Simulation summary

Hg3 Se4 Te2 Zn3 in No. 8
functional: BEEF-vdW
remark: doubtful: it includes the strain energy of another functional's geometry
enthalpy of mixing ΔH_mix from the P31m end members Hg3Se2Te and Zn3Se2Te: 16.93 meV per atom